First-principles data

According to harmonic transition-state theory on optB88-vdW//rev-vdW-DF2, SiH2F2(a) → SiHF2(a) + H(a) on the Mo(321) facet (remark: the same calculation in rev-vdW-DF2 missed its lab check on barriers; it probably has a faster way to split) has a log10 of the rate constant of the forward reaction in s⁻¹ at 200 °C of 12.9, a log10 of the rate constant of the forward reaction in s⁻¹ at 300 °C of 12.9, a log10 of the rate constant of the forward reaction in s⁻¹ at 400 °C of 12.9, a log10 of the backward rate constant in site⁻¹ s⁻¹ at 300 °C and unit coverages of 6.2 and a log10 of the reactive sticking probability at 300 °C of 0.0.
At the harmonic transition-state theory on optB88-vdW//rev-vdW-DF2 level, the reaction Ru(hfac)* + O* → Ru* + CF3C(O)2CHC(CF3)O* on Ru(0001) (hfac: hexafluoroacetylacetonate) (remark: the same calculation in rev-vdW-DF2 missed its lab check on barriers; the saddle is only one stage's, and another may be higher; a lower path, on which other bonds change too, may exist; the barrier may be far too high, as the path may not begin at the reactant's lowest pose; DFT didn't follow the whole path) shows a log10(k_f/s⁻¹) at 200 °C, per site at unit coverages of -10.4, a log10(k_f/s⁻¹) at 300 °C, per site at unit coverages of -6.3, a log10(k_f/s⁻¹) at 400 °C, per site at unit coverages of -3.3 and a log10 of the backward rate constant in site⁻¹ s⁻¹ at 300 °C and unit coverages of 3.1.